Simulation summary

When a neutral Ca atom interacting with a neutral Rb atom in vacuum (zero of energy at infinitely separated atoms, lowest electronic state obtained) is calculated with scalar-relativistic r2SCAN (remark: not checked against measurements), the two-body interaction energy at 0.6 Å separation is 771.6 eV, the two-body interaction energy at 0.7 Å separation is 485.7 eV, the two-body interaction energy at 0.8 Å separation is 318.5 eV, the two-body interaction energy at 0.9 Å separation is 211.4 eV, the two-body interaction energy at 1 Å separation is 141.2 eV and the two-body interaction energy at 1.1 Å separation is 97.96 eV.

When a neutral S atom interacting with a neutral Sn atom in vacuum (zero of energy at infinitely separated atoms, lowest electronic state obtained) is calculated with scalar-relativistic CCSD(T) (remark: not checked against measurements), the two-body interaction energy at 0.6 Å separation is 866.4 eV, the two-body interaction energy at 0.7 Å separation is 520.3 eV, the two-body interaction energy at 0.8 Å separation is 312.7 eV, the two-body interaction energy at 0.9 Å separation is 194.0 eV, the two-body interaction energy at 1 Å separation is 124.7 eV and the two-body interaction energy at 1.1 Å separation is 82.05 eV.

We ran scalar-relativistic PBE0 on a neutral B atom interacting with a neutral Cu atom in vacuum (zero of energy at infinitely separated atoms, lowest electronic state obtained) (remark: not checked against measurements) and found that its two-body interaction energy at 0.8 Å separation is 52.95 eV, its two-body interaction energy at 0.9 Å separation is 31.33 eV, its two-body interaction energy at 1 Å separation is 18.81 eV, its two-body interaction energy at 1.1 Å separation is 11.09 eV, its two-body interaction energy at 1.2 Å separation is 6.136 eV and its two-body interaction energy at 1.3 Å separation is 2.909 eV.

We ran scalar-relativistic ωB97M-V on a neutral V atom interacting with a neutral W atom in vacuum (zero of energy at infinitely separated atoms, lowest electronic state obtained) (remark: not checked against measurements) and found that its two-body interaction energy at 0.3 Å separation is 9475.7 eV, its two-body interaction energy at 0.35 Å separation is 6315.3 eV, its two-body interaction energy at 0.4 Å separation is 4300.0 eV, its two-body interaction energy at 0.45 Å separation is 2994.3 eV, its two-body interaction energy at 0.5 Å separation is 2139.5 eV and its two-body interaction energy at 0.6 Å separation is 1161.4 eV.

When a neutral Au atom interacting with a neutral Pb atom in vacuum (zero of energy at infinitely separated atoms, lowest electronic state obtained) is calculated with scalar-relativistic r2SCAN (remark: not checked against measurements; lacks spin-orbit coupling, which matters here), the two-body interaction energy at 1.2 Å separation is 168.0 eV, the two-body interaction energy at 1.3 Å separation is 109.6 eV, the two-body interaction energy at 1.4 Å separation is 70.83 eV, the two-body interaction energy at 1.5 Å separation is 45.57 eV, the two-body interaction energy at 1.6 Å separation is 28.45 eV and the two-body interaction energy at 1.8 Å separation is 9.760 eV.

We ran scalar-relativistic PBE0 on a neutral Rh atom interacting with a neutral Xe atom in vacuum (zero of energy at infinitely separated atoms, lowest electronic state obtained) (remark: not checked against measurements) and found that its two-body interaction energy at 1.4 Å separation is 47.79 eV, its two-body interaction energy at 1.5 Å separation is 30.97 eV, its two-body interaction energy at 1.6 Å separation is 20.03 eV, its two-body interaction energy at 1.8 Å separation is 8.099 eV, its two-body interaction energy at 2 Å separation is 2.720 eV and its two-body interaction energy at 2.2 Å separation is 0.603 eV.

We ran scalar-relativistic ωB97M-V on a neutral Cr atom interacting with a neutral Ru atom in vacuum (zero of energy at infinitely separated atoms, lowest electronic state obtained) (remark: not checked against measurements) and found that its two-body interaction energy at 1.2 Å separation is 32.75 eV, its two-body interaction energy at 1.3 Å separation is 17.42 eV, its two-body interaction energy at 1.4 Å separation is 8.473 eV, its two-body interaction energy at 1.5 Å separation is 3.500 eV, its two-body interaction energy at 1.6 Å separation is 0.913 eV and its two-body interaction energy at 1.8 Å separation is -0.739 eV.

When an isolated pair of neutral Ti and Cd atoms (lowest electronic state found, relative to the separate atoms) is calculated with scalar-relativistic CCSD(T) (remark: not checked against measurements), the two-body interaction energy at 2.2 Å separation is 1.806 eV, the two-body interaction energy at 2.4 Å separation is 0.975 eV and the two-body interaction energy at 2.6 Å separation is 0.631 eV.

When a neutral K atom interacting with a neutral Fe atom in vacuum (zero of energy at infinitely separated atoms, lowest electronic state obtained) is calculated with scalar-relativistic ωB97M-V (remark: not checked against measurements), the two-body interaction energy at 0.5 Å separation is 952.5 eV, the two-body interaction energy at 0.6 Å separation is 530.6 eV, the two-body interaction energy at 0.7 Å separation is 289.4 eV, the two-body interaction energy at 0.8 Å separation is 167.4 eV, the two-body interaction energy at 0.9 Å separation is 103.7 eV and the two-body interaction energy at 1 Å separation is 67.33 eV.

We ran scalar-relativistic ωB97M-V on a neutral Ni atom interacting with a neutral Tc atom in vacuum (zero of energy at infinitely separated atoms, lowest electronic state obtained) (remark: not checked against measurements) and found that its two-body interaction energy at 0.7 Å separation is 546.3 eV, its two-body interaction energy at 0.8 Å separation is 308.4 eV, its two-body interaction energy at 0.9 Å separation is 181.5 eV, its two-body interaction energy at 1 Å separation is 108.9 eV, its two-body interaction energy at 1.1 Å separation is 65.57 eV and its two-body interaction energy at 1.2 Å separation is 39.33 eV.

When a free pair of neutral chromium atoms (zero of energy at infinitely separated atoms, lowest electronic state obtained) is calculated with scalar-relativistic PBE0 (remark: not checked against measurements), the two-body interaction energy at 1.8 Å separation is 0.248 eV.

When a neutral F atom interacting with a neutral Sr atom in vacuum (zero of energy at infinitely separated atoms, lowest electronic state obtained) is calculated with scalar-relativistic CCSD(T) (remark: not checked against measurements), the two-body interaction energy at 0.45 Å separation is 963.1 eV, the two-body interaction energy at 0.5 Å separation is 720.3 eV, the two-body interaction energy at 0.6 Å separation is 419.8 eV, the two-body interaction energy at 0.7 Å separation is 244.5 eV, the two-body interaction energy at 0.8 Å separation is 141.9 eV and the two-body interaction energy at 0.9 Å separation is 83.53 eV.

We ran scalar-relativistic MP2 on a neutral Tc atom interacting with a neutral In atom in vacuum (zero of energy at infinitely separated atoms, lowest electronic state obtained) (remark: not checked against measurements) and found that its two-body interaction energy at 1.5 Å separation is 28.18 eV, its two-body interaction energy at 1.6 Å separation is 19.27 eV, its two-body interaction energy at 1.8 Å separation is 7.345 eV, its two-body interaction energy at 2 Å separation is 2.261 eV, its two-body interaction energy at 2.2 Å separation is 0.339 eV and its two-body interaction energy at 2.4 Å separation is -0.494 eV.

We ran scalar-relativistic LDA on a neutral Kr atom interacting with a neutral Re atom in vacuum (zero of energy at infinitely separated atoms, lowest electronic state obtained) (remark: not checked against measurements) and found that its two-body interaction energy at 0.35 Å separation is 9169.8 eV, its two-body interaction energy at 0.4 Å separation is 6285.1 eV, its two-body interaction energy at 0.45 Å separation is 4434.6 eV, its two-body interaction energy at 0.5 Å separation is 3165.2 eV, its two-body interaction energy at 0.6 Å separation is 1657.1 eV and its two-body interaction energy at 0.7 Å separation is 935.5 eV.

When a neutral Xe atom interacting with a neutral Ta atom in vacuum (zero of energy at infinitely separated atoms, lowest electronic state obtained) is calculated with scalar-relativistic Hartree-Fock (remark: not checked against measurements), the two-body interaction energy at 0.4 Å separation is 8463.6 eV, the two-body interaction energy at 0.45 Å separation is 5849.0 eV, the two-body interaction energy at 0.5 Å separation is 4179.5 eV, the two-body interaction energy at 0.6 Å separation is 2297.2 eV, the two-body interaction energy at 0.7 Å separation is 1322.7 eV and the two-body interaction energy at 0.8 Å separation is 790.7 eV.

We ran scalar-relativistic PBE0 on an isolated pair of neutral S and Ir atoms (lowest electronic state found, relative to the separate atoms) (remark: not checked against measurements) and found that its two-body interaction energy at 0.3 Å separation is 7218.6 eV, its two-body interaction energy at 0.35 Å separation is 4839.7 eV, its two-body interaction energy at 0.4 Å separation is 3353.8 eV, its two-body interaction energy at 0.45 Å separation is 2369.3 eV, its two-body interaction energy at 0.5 Å separation is 1706.0 eV and its two-body interaction energy at 0.6 Å separation is 942.8 eV.

We ran scalar-relativistic r2SCAN on a neutral Na atom interacting with a neutral Cd atom in vacuum (zero of energy at infinitely separated atoms, lowest electronic state obtained) (remark: not checked against measurements) and found that its two-body interaction energy at 1.8 Å separation is 4.447 eV, its two-body interaction energy at 2 Å separation is 2.311 eV, its two-body interaction energy at 2.2 Å separation is 1.149 eV, its two-body interaction energy at 2.4 Å separation is 0.498 eV, its two-body interaction energy at 2.6 Å separation is 0.136 eV and its two-body interaction energy at 2.8 Å separation is -0.058 eV.

We ran scalar-relativistic MP2 on an isolated pair of neutral Y and Re atoms (lowest electronic state found, relative to the separate atoms) (remark: not checked against measurements; lacks spin-orbit coupling, which matters here) and found that its two-body interaction energy at 1.1 Å separation is 136.2 eV, its two-body interaction energy at 1.2 Å separation is 83.25 eV, its two-body interaction energy at 1.3 Å separation is 50.12 eV, its two-body interaction energy at 1.4 Å separation is 29.17 eV and its two-body interaction energy at 2.2 Å separation is -1.955 eV.

When an isolated pair of neutral Tc and Hg atoms (lowest electronic state found, relative to the separate atoms) is calculated with scalar-relativistic PBE0 (remark: not checked against measurements), the two-body interaction energy at 0.4 Å separation is 7814.2 eV, the two-body interaction energy at 0.45 Å separation is 5442.6 eV, the two-body interaction energy at 0.5 Å separation is 3885.0 eV, the two-body interaction energy at 0.6 Å separation is 2134.1 eV, the two-body interaction energy at 0.7 Å separation is 1239.4 eV and the two-body interaction energy at 0.8 Å separation is 731.5 eV.

When a neutral Cl atom interacting with a neutral Os atom in vacuum (zero of energy at infinitely separated atoms, lowest electronic state obtained) is calculated with scalar-relativistic r2SCAN (remark: not checked against measurements), the two-body interaction energy at 0.3 Å separation is 7520.5 eV, the two-body interaction energy at 0.35 Å separation is 5035.6 eV, the two-body interaction energy at 0.4 Å separation is 3482.6 eV, the two-body interaction energy at 0.45 Å separation is 2454.0 eV, the two-body interaction energy at 0.5 Å separation is 1764.2 eV and the two-body interaction energy at 0.6 Å separation is 974.6 eV.

We ran scalar-relativistic ωB97M-V on a neutral H atom interacting with a neutral Bi atom in vacuum (zero of energy at infinitely separated atoms, lowest electronic state obtained) (remark: not checked against measurements; lacks spin-orbit coupling, which matters here) and found that its two-body interaction energy at 1.1 Å separation is 6.293 eV, its two-body interaction energy at 1.2 Å separation is 2.823 eV, its two-body interaction energy at 1.3 Å separation is 0.578 eV, its two-body interaction energy at 1.4 Å separation is -0.842 eV and its two-body interaction energy at 1.5 Å separation is -1.702 eV.

We ran scalar-relativistic CCSD(T) on a neutral Nb atom interacting with a neutral W atom in vacuum (zero of energy at infinitely separated atoms, lowest electronic state obtained) (remark: not checked against measurements) and found that its two-body interaction energy at 0.9 Å separation is 359.6 eV and its two-body interaction energy at 1 Å separation is 213.7 eV.

We ran scalar-relativistic Hartree-Fock on a neutral As atom interacting with a neutral Tl atom in vacuum (zero of energy at infinitely separated atoms, lowest electronic state obtained) (remark: not checked against measurements) and found that its two-body interaction energy at 0.35 Å separation is 9208.2 eV, its two-body interaction energy at 0.4 Å separation is 6355.2 eV, its two-body interaction energy at 0.45 Å separation is 4495.1 eV, its two-body interaction energy at 0.5 Å separation is 3206.4 eV, its two-body interaction energy at 0.6 Å separation is 1700.6 eV and its two-body interaction energy at 0.7 Å separation is 977.3 eV.

We ran scalar-relativistic MP2 on an isolated pair of neutral Be and Y atoms (lowest electronic state found, relative to the separate atoms) (remark: not checked against measurements; less sure, as one determinant describes the pair poorly) and found that its two-body interaction energy at 1.3 Å separation is 12.12 eV, its two-body interaction energy at 1.4 Å separation is 8.791 eV, its two-body interaction energy at 1.5 Å separation is 6.610 eV, its two-body interaction energy at 1.6 Å separation is 5.127 eV and its two-body interaction energy at 1.8 Å separation is 2.752 eV.